DFT results

PBEsol gives Ta at the Mo position (Ta_Mo) in molybdenum phosphide (P3m1) (1 in 18) a substitution energy E_sub of -0.30 eV.
HSE06 gives ScPtAu (I4mm) a C44 of 60.26 GPa and a VRH Poisson's ratio of 0.350.
MS-B86bl predicts that the NbAuAl (11-20) surface (P-6m2) (13.1 Å film) has a work function Φ of 4.50 eV.
PBEsol+DMFT gives P at the Te position (P_Te) in MnZn3Te4 (P-42m) (1 in 16) a highest long-lived on-site d-electron moment in the paramagnetic (PM) phase of 4.729 Bohr magnetons and a largest instantaneous d-shell magnetic moment of 4.760 Bohr magnetons.
HSE06 predicts that a neutral Br vacancy in Tl2PdBr4 (P4/mmm) (28-atom cell) has a calculated E_gap (HOMO-LUMO) of 1.554 eV, a total spin magnetic moment of the cell of 1 Bohr magnetons and a largest local magnetic moment (spin contribution) of 0.677 Bohr magnetons.
HSE06 predicts that In at the Si position (In_Si) in wurtz-kesterite Ag2FeSiS4 (1 in 4) (remark: doubtful) has a calculated largest spacing between adjacent energy levels near the Fermi level of 1.519 eV.
HISS predicts that Au at the Ni position (Au_Ni) in Y2PtNiC (P4/mmm) (1 in 6) has an electronic density of states near the Fermi level (within about 0.4 eV) of 0.346 states/eV per atom.
vdW-DF-C09 predicts that a (100) slab of Pt2Pd2Sn (about 9 Å thick ({100} on the underlying tetragonal axes), with Cu for the outermost Pd) has a work function Φ of 4.73 eV.
GFN1-xTB (tight binding) gives InGa6P7 (R3) a C44 of 33.65 GPa, a VRH Poisson's ratio of 0.275 and a Vickers hardness (empirical model) of 5.701 GPa.
LDA predicts that Ca3SiO (Imma) has a calculated E_gap (HOMO-LUMO) of 0.000 eV.
DD-PBE0 predicts that Be at the Mg position (Be_Mg) in MgHg2Zn2Se5 (I-4m2) (1 in 5) has a calculated largest spacing between adjacent energy levels near the Fermi level of 1.282 eV and a calculated E_gap (HOMO-LUMO) of 1.282 eV.
PBEsol predicts that B substituting for Zn in Ba2ZnO3 (C2/c) (1 in 4) (remark: doubtful) has a total spin magnetic moment of the cell of 0.304 Bohr magnetons and a largest local magnetic moment (spin contribution) of 0.020 Bohr magnetons.
rev-vdW-DF2 predicts that neutral interstitial S (S_i) in Sb2STe2 (Cm) (30-atom cell) has a calculated E_gap (HOMO-LUMO) of 0.080 eV.
BEEF-vdW predicts that YLu3Ni16Cd4 (P-43m) has an electronic density of states near the Fermi level (within about 0.4 eV) of 0.935 states/eV per atom and a formation energy referenced to the F-43m phases of YNi4Cd and LuNi4Cd of 0.211 meV per atom.
PET-OMat-S (machine-learned potential) gives Ga3B4P7 (I-4m2) an incompressibility of 114 GPa.
SCAN gives Ta3SiGe4 (P-43m) (remark: doubtful: it includes the strain energy of another functional's geometry) a formation energy referenced to the F-43m phases of SiGe and TaGe of 111.2 meV per atom.
r2SCAN predicts that a neutral Nb-on-Ta antisite (site 2 of 2) in TaNb2P3 (Cm) (48-atom cell) has a calculated E_gap (HOMO-LUMO) of 0.000 eV.
TASK gives the NbW5Mo4 (101) surface (P4/mmm) (12.4 Å film) a work function Φ of 3.33 eV.
r2SCAN gives Sn at the Pb position (Sn_Pb) in K2Pb2O3 (I213) (1 in 8) a substitution energy E_sub of -0.61 eV.
HSE03 predicts that the Hf2TaGe6 (001) surface (C222) (13.8 Å film) has a calculated energy band gap of 0.00 eV.
LAK predicts that Al at the As position (Al_As) (3-fold site) in α-arsenic telluride (1 in 12) (remark: doubtful: it includes the strain energy of another functional's geometry) has a substitution energy E_sub of -0.80 eV.
r2SCAN gives PbCo2F6 (P-31m) (remark: doubtful: two programs disagree under PBEsol) a calculated E_gap (HOMO-LUMO) of 1.800 eV.
r2SCAN predicts that a neutral Hf-on-Al antisite defect (Hf_Al) in Hf4AlGe7 (C2) (48-atom cell) has a maximum atomic displacement in the host lattice of 0.092 Å.
BEEF-vdW gives a neutral missing Sc atom (v_Sc) in CaSc2SiN4 (Cmcm) (48-atom cell, from the pure elements) (remark: doubtful: it includes the strain energy of another functional's geometry) an E_f of 9.25 eV.
PBEsol gives Fe6SiGe2 (P-62m) an electronic density of states near the Fermi level (within about 0.4 eV) of 0.760 states/eV per atom, a spin polarisation in the vicinity of the Fermi level of -58.82 %, a largest local magnetic moment (spin contribution) of 2.256 Bohr magnetons, a MAE per atom (> 0 for easy axis) of -0.025 meV per atom, a magneto-crystalline anisotropy energy (MAE) per volume (positive values favour an easy axis) of -0.345 MJ/m³ and an orbital magnetic moment μ_L of the most magnetic species of 0.050 Bohr magnetons.
GFN1-xTB (tight binding) predicts that Ge3Si (Pmmn) has a calculated largest spacing between adjacent energy levels near the Fermi level of 0.209 eV and a calculated E_gap (HOMO-LUMO) of 0.209 eV.
r²SCAN+SOC gives the (10-10) surface of W5Mo3 (R32) (6.1 Å film) an electronic density of states near the Fermi level (within about 0.2 eV) of 0.924 states/eV per atom.
HSE06 gives a neutral Ba vacancy (site 2 of 3) in Ba7BiSb2O2 (I4/mmm) (24-atom cell) an electronic density of states near the Fermi level (within about 0.4 eV) of 0.008 states/eV per atom.
r2SCAN gives a (100) film of CaAl2Se4 (about 7 Å thick (on the ordered crystal's own axes), with Te for the outermost Se) a valence band maximum below the vacuum level of 6.17 eV.
PET-MAD-S 1.6 (machine-learned potential) gives neutral H in an interstitial position (H_i) in Nb6WIr (Amm2) (32-atom cell, from the pure elements) an E_f of -0.23 eV.
PET-OMAD-S (machine-learned potential) predicts that Zr2PtPdAlGa (Amm2) has a cell volume per atom of 16.7 Å³/atom.
PBEsol predicts that Nb10Ge7 (P-31m) has an E_form of -0.54 eV/atom.